Computed values

orthorhombic YMn2Al2 in Imma, #74 by PBE → formation energy -0.19 eV/atom